Computed values

Formula	Space group	Case	Functional	Result
BaMg2(PO4)2	R-3	temperature: 600 K	r2SCAN	phononic part of the thermal conductivity for heat flow along the crystallographic a axis 3.3 W m-1 K-1; b-axis lattice thermal conductivity 3.3 W m-1 K-1; c-axis phonon thermal conductivity k_ph 1.4 W m-1 K-1
Sc2(TeO3)3	P63/m	temperature: 600 K	r2SCAN	phononic part of the thermal conductivity for heat flow along the crystallographic a axis 0.78 W m-1 K-1; b-axis lattice thermal conductivity 0.78 W m-1 K-1; c-axis phonon thermal conductivity k_ph 1.9 W m-1 K-1
TaRhGe	F-43m	temperature: 600 K	r2SCAN	phonon thermal conductivity 14 W m-1 K-1; isotopically pure lattice thermal conductivity 14 W m-1 K-1; κ_L at 100 nm grain size 8.7 W m-1 K-1; phonon thermal diffusivity D_ph 5.9 mm²/s; volumetric specific heat at constant volume 2.34 MJ/(m³ K); heat-capacity-weighted anharmonic phonon linewidth as a percentage of frequency 0.78
LiGa(SeO3)2	I-42d	temperature: 300 K	r2SCAN	phononic part of the thermal conductivity for heat flow along the crystallographic a axis 2.9 W m-1 K-1; b-axis lattice thermal conductivity 2.9 W m-1 K-1; c-axis phonon thermal conductivity k_ph 4.0 W m-1 K-1
Nb2Co2AlSb	I-42d	temperature: 600 K	r2SCAN	phonon thermal conductivity 8.0 W m-1 K-1; isotopically pure lattice thermal conductivity 8.0 W m-1 K-1; κ_L at 100 nm grain size 5.6 W m-1 K-1; phonon thermal diffusivity D_ph 3.3 mm²/s; volumetric specific heat at constant volume 2.45 MJ/(m³ K); heat-capacity-weighted anharmonic phonon linewidth as a percentage of frequency 1.1
Ba2NbWN5	Cmc21	at 600 K	r2SCAN	phononic part of the thermal conductivity for heat flow along the crystallographic a axis 3.4 W m-1 K-1; b-axis lattice thermal conductivity 1.0 W m-1 K-1; c-axis phonon thermal conductivity k_ph 1.2 W m-1 K-1
CuMg2O3	C2/m	at 300 K	r2SCAN	phononic part of the thermal conductivity for heat flow along the crystallographic a axis 18 W m-1 K-1; b-axis lattice thermal conductivity 19 W m-1 K-1; c-axis phonon thermal conductivity k_ph 16 W m-1 K-1
AgBi2RhO6	R3	temperature: 300 K	r2SCAN	phononic part of the thermal conductivity for heat flow along the crystallographic a axis 1.3 W m-1 K-1; b-axis lattice thermal conductivity 1.3 W m-1 K-1; c-axis phonon thermal conductivity k_ph 1.1 W m-1 K-1
Ca4PtO6	R-3c	temperature: 600 K	r2SCAN	phononic part of the thermal conductivity for heat flow along the crystallographic a axis 1.9 W m-1 K-1; b-axis lattice thermal conductivity 1.9 W m-1 K-1; c-axis phonon thermal conductivity k_ph 2.8 W m-1 K-1
Mo2TeSe3	P3m1	at 300 K	r2SCAN+rVV10	phonon thermal conductivity 26 W m-1 K-1; isotopically pure lattice thermal conductivity 28 W m-1 K-1; κ_L at 100 nm grain size 12 W m-1 K-1; phonon thermal diffusivity D_ph 15 mm²/s; volumetric specific heat at constant volume 1.76 MJ/(m³ K); heat-capacity-weighted anharmonic phonon linewidth as a percentage of frequency 0.34
Gd3(BO3)2F3	C2/c	temperature: 300 K	r2SCAN	phonon thermal conductivity 1.9 W m-1 K-1; isotopically pure lattice thermal conductivity 2.0 W m-1 K-1; κ_L at 100 nm grain size 1.6 W m-1 K-1; phonon thermal diffusivity D_ph 0.76 mm²/s; volumetric specific heat at constant volume 2.57 MJ/(m³ K); heat-capacity-weighted anharmonic phonon linewidth as a percentage of frequency 3.4
MgSeO3	Pnma	temperature: 600 K	r2SCAN	phononic part of the thermal conductivity for heat flow along the crystallographic a axis 3.1 W m-1 K-1; b-axis lattice thermal conductivity 3.3 W m-1 K-1; c-axis phonon thermal conductivity k_ph 3.0 W m-1 K-1